LDA run on Ag₃VTe₄ (P4̄3m, #215) finished: hole mass (harmonic mean over directions) = 0.383 m_e, shear modulus (Hill average) = 10.00 GPa, Young's modulus (Hill average) = 26.50 GPa, elastic constant C11 = 44.64 GPa, elastic constant C12 = 15.65 GPa
r²SCAN run on Cu2InAlS4 (I-42m) finished: hole mass (harmonic mean over directions) = 0.529 m_e
GGA-PBEsol run on Mg₄ZnS₂Te₂Se (Cm, #8) finished: hole mass (harmonic mean over directions) = 0.630 m_e, shear modulus (Hill average) = 16.43 GPa, Young's modulus (Hill average) = 44.27 GPa, highest zone-centre vibration of the computed cell = 354.5 cm⁻¹, energy of mixing from Mg4ZnS2Se3 and Mg4ZnS2Te3 in the Imm2 structure = -2.107 meV/atom, Poisson's ratio (Hill average) = 0.347
MS-PBEl run on ZnGaAlS2O2 (C2) finished: hole mass (harmonic mean over directions) = 0.726 m_e